Calculated properties

With r²SCAN+rVV10, we obtain for the reaction Zn-O + H2S → Zn-SH + H-O of one molecule with one Zn-O bond in amorphous InGaZnO4 network (at one 1.92 Å bond picked as typical, with the attacked Zn bonded to 4 O, and the leaving O to 1 Ga, 1 Zn and 1 In at angles of 110° and 113° to the bond, before the molecule comes) (remark: a learned potential made the glass) a Bader effective charge of the Zn being attacked of 1.29 e and a Bader effective charge of the departing O atom of -1.28 e. With r²SCAN+rVV10, we obtain for the reaction Zn-O + CH3OH → Zn-OCH3 + H-O of one molecule with one Zn-O bond in amorphous Zn2SiO4 network (at one 2.05 Å bond picked for a low transition state and for a low product, with the attacked Zn bonded to 4 O, and the leaving O to 1 Si and 2 Zn at angles of 121° and 122° to the bond, before the molecule comes) (remark: a learned potential made the glass) a Bader effective charge of the Zn being attacked of 1.37 e and a Bader effective charge of the departing O atom of -1.47 e.